Computed values

compound & case & theory & mean length of the bonds involved in the stretch [angstrom] \\
\hline
SiO$_{2}$(101) (α-cristobalite, 4.9 single silanols/nm²) & band of the Hf-O stretch of OH bonded to Hf (one mode per cell) at the reacting site before the step Hf-O-H* + Zr(NMe2)4 → Hf-O-Zr(NMe2)3* + HNMe2 (earlier: HfCl4 binds at O-H and loses Cl as HCl, then H2O replaces the grafted group's Cl with OH, releasing HCl (three times)), 1.6 nm² cell & rev-vdW-DF2 & 1.925 \\